crystal & case & functional & remark & log10 of the equilibrium fractional coverage by the intact molecule, ignoring reactions (250 °C) \\
\hline
methylated amorphous SiO2 (a model of SiOCH), with 2.8 Si-CH3 and 1.4 OH per nm² & TiCl4 adsorbed, 1.45 nm² cell, gas at 10 Pa & transition-state theory on r²SCAN+rVV10 & not checked against measurements; one patch of a glass that a learned potential made; the slab may have a lower form & -8.0 \\